| Formula | Case | Functional | Remark | ¹¹⁵In Fermi contact hyperfine coupling [MHz] | Weakest principal hyperfine coupling to the indium-115 nucleus [MHz] | Intermediate-magnitude principal value of the ¹¹⁵In hyperfine tensor [MHz] | Largest-magnitude principal value of the ¹¹⁵In hyperfine tensor [MHz] |
|---|---|---|---|---|---|---|---|
| amorphous InGaZnO4 | In atom (neighbours O at 2.06, 2.07, 2.11 and 2.64 Å; nearest metal Ga at 3.28 Å; 1.91 Å from the defect) with the most spin in its sphere at an O vacancy (charge +1; the missing O was bonded to 2 In and 1 Ga; nearest metals In at 1.9 Å, In at 2.0 Å, Ga at 2.6 Å, Ga at 2.7 Å and In at 3.5 Å) | HSE06 on r2SCAN geometries | not checked against measurements; a learned potential made the glass; this method's Ga and In couplings were 30 to 70% too small in two measured radicals; the isotropic part lacks core polarization | 2913 | 2837 | 2838 | 3064 |